## Nb$_4$GeC$_2$Sb (P-6m2), Si-on-Ge substitution, 1 out of 4
r²SCAN results
near-Fermi-level density of states (DOS, window half-width ≈ 0.4 eV): 0.439 states/eV per atom